1. K₅Pu₃O₁₂ (space group P6̄2m): r2SCAN+U unscreened plasma frequency 1.45 eV, r.m.s. Fermi speed 5.48 ×10⁵ m/s, resistivity–mean free path product (ρλ) 127 ×10⁻¹⁶ Ω m², lowest plasma frequency ωp 0.01 eV, largest principal plasma frequency 2.52 eV, resistivity × MFP along the best axis 42.4 ×10⁻¹⁶ Ω m²
2. V₄W₄Mo₅ (space group C2/m): r²SCAN unscreened plasma frequency 6.10 eV, r.m.s. Fermi speed 6.76 ×10⁵ m/s, resistivity–mean free path product (ρλ) 9.49 ×10⁻¹⁶ Ω m², lowest plasma frequency ωp 5.94 eV, largest principal plasma frequency 6.37 eV, resistivity × MFP along the best axis 8.59 ×10⁻¹⁶ Ω m²
3. Nb14WGa (space group P4/mmm): r²SCAN unscreened plasma frequency 5.33 eV, r.m.s. Fermi speed 4.03 ×10⁵ m/s, resistivity–mean free path product (ρλ) 7.49 ×10⁻¹⁶ Ω m², lowest plasma frequency ωp 5.25 eV, largest principal plasma frequency 5.50 eV, resistivity × MFP along the best axis 6.87 ×10⁻¹⁶ Ω m²
4. Ba₂NiPt₄Sn₃ (space group P4̄m2): r²SCAN unscreened plasma frequency 3.90 eV, r.m.s. Fermi speed 5.05 ×10⁵ m/s, resistivity–mean free path product (ρλ) 17.1 ×10⁻¹⁶ Ω m², lowest plasma frequency ωp 2.48 eV, largest principal plasma frequency 4.45 eV, resistivity × MFP along the best axis 13.2 ×10⁻¹⁶ Ω m²
5. FePd₁₂Ag₃ (space group P4/mmm): r²SCAN unscreened plasma frequency 5.19 eV, r.m.s. Fermi speed 3.99 ×10⁵ m/s, resistivity–mean free path product (ρλ) 9.72 ×10⁻¹⁶ Ω m², lowest plasma frequency ωp 4.98 eV, largest principal plasma frequency 5.29 eV, resistivity × MFP along the best axis 9.24 ×10⁻¹⁶ Ω m²
6. La7Co2Ag2 (space group Imm2): r²SCAN unscreened plasma frequency 1.96 eV, r.m.s. Fermi speed 2.09 ×10⁵ m/s, resistivity–mean free path product (ρλ) 28.9 ×10⁻¹⁶ Ω m², lowest plasma frequency ωp 1.44 eV, largest principal plasma frequency 2.58 eV, resistivity × MFP along the best axis 18.3 ×10⁻¹⁶ Ω m²
7. ScNiPdAu (space group I4̄m2): r²SCAN unscreened plasma frequency 4.35 eV, r.m.s. Fermi speed 5.64 ×10⁵ m/s, resistivity–mean free path product (ρλ) 15.5 ×10⁻¹⁶ Ω m², lowest plasma frequency ωp 3.62 eV, largest principal plasma frequency 5.53 eV, resistivity × MFP along the best axis 9.85 ×10⁻¹⁶ Ω m²
8. CsAgPaTe₄ (space group P2₁/m): r2SCAN+rVV10 unscreened plasma frequency 1.88 eV, r.m.s. Fermi speed 5.00 ×10⁵ m/s, resistivity–mean free path product (ρλ) 72.8 ×10⁻¹⁶ Ω m², lowest plasma frequency ωp 0.04 eV, largest principal plasma frequency 3.25 eV, resistivity × MFP along the best axis 24.4 ×10⁻¹⁶ Ω m²